r²SCAN with HSE06 band edges predicts that Sb vacancy in CoSbS (Pbca) (remark: further charges may be stable) has a (+1/-1) level relative to the valence band maximum of 0.17 eV, a (+1/-1) level's depth below the conduction band minimum of 0.83 eV, a (-1/-2) level relative to the valence band maximum of 0.54 eV and a (-1/-2) level's depth below the conduction band minimum of 0.46 eV. r²SCAN with HSE06 band edges predicts that a H interstitial in gudmundite (FeSbS) has a (+1/0) level relative to the valence band maximum of 1.27 eV and a (+1/0) level's depth below the conduction band minimum of 0.04 eV. r²SCAN+rVV10 with HSE06 band edges predicts that Li on Mg's site in Mg3CdTe4 (P-43m) has a (0/-1) level relative to the valence band maximum of 0.58 eV and a (0/-1) level's depth below the conduction band minimum of 2.18 eV. HSE predicts that a H interstitial in Cd1 Cu2 S1 Se3 Sn1 (Cm) has a (+1/0) level relative to the valence band maximum of 0.74 eV and a (+1/0) level's depth below the conduction band minimum of 0.00 eV. HSE gives O substituting for N in N2 Pt1 S2 (C2/m) a (+1/0) level relative to the valence band maximum of 0.39 eV and a (+1/0) level's depth below the conduction band minimum of 2.28 eV. r²SCAN with HSE06 band edges predicts that the O vacancy in O12 Tm6 U1 (R3̄) (site 18f at 0.03 0.22 0.4) (remark: further charges may be stable; 4f levels left out) has a (+2/+1) level relative to the valence band maximum of 2.25 eV and a (+2/+1) level's depth below the conduction band minimum of 1.47 eV. HSE predicts that In substituting for Hf next to the O vacancy in monoclinic HfO₂ has a (-2/-3) level relative to the valence band maximum of 5.66 eV and a (-2/-3) level's depth below the conduction band minimum of 0.02 eV. r²SCAN with HSE06 band edges gives interstitial H in La2Cu2O2TeS (P4mm) a (+1/-1) level relative to the valence band maximum of 0.72 eV and a (+1/-1) level's depth below the conduction band minimum of 1.58 eV. r²SCAN with HSE06 band edges predicts that a Zn-on-Ag antisite defect in Ag1 In1 S4 Zn2 (I4̄2m) has a (+1/0) level relative to the valence band maximum of 2.15 eV and a (+1/0) level's depth below the conduction band minimum of 0.03 eV. PBE0 predicts that Si substituting for Ge next to the O vacancy in quartz-type GeO₂ (remark: Si_Ge–v_O(+2) may not be converged) has a (+2/0) level relative to the valence band maximum of 3.36 eV. HSE predicts that a Bi self-interstitial in Al5 Bi3 O12 (Ia3̄d) has a (-1/-3) level relative to the valence band maximum of 3.04 eV and a (-1/-3) level's depth below the conduction band minimum of 1.33 eV. r²SCAN with HSE06 band edges predicts that Cd substituting for Ag in cubic Ag₂O (remark: further charges may be stable) has a (+1/0) level relative to the valence band maximum of 0.99 eV and a (+1/0) level's depth below the conduction band minimum of 0.15 eV.